- HgZn2O3 (Fdd2): DFT-r2SCAN field gradient Vzz (Hg) 7.43 ×10²¹ V/m², field gradient's asymmetry (Hg) 0.74, quadrupole coupling size (Hg) 69.5 MHz, highest NQR line (Hg) 37.8 MHz
- zinc tantalate (Pbcn), W on the Ta site (W<sub>Ta</sub>), Wyck. 4c, x/a = 0, y/b = 0.44, z/c = 0.25: r²SCAN with HSE06 band edges unpaired electrons (charge -1) 2
- CuIr2Te4 (Fd-3m), 193Ir Mössbauer spectrum: DFT-r2SCAN quadrupole splitting (Ir) -1.52 mm/s, field gradient Vzz (Ir) -9.88 ×10²¹ V/m², field gradient's asymmetry (Ir) 0.00
- HgBeO<sub>2</sub> (I-42d): DFT-r2SCAN field gradient Vzz (Hg) 23.7 ×10²¹ V/m², field gradient's asymmetry (Hg) 0.00, quadrupole coupling size (Hg) 221 MHz, highest NQR line (Hg) 111 MHz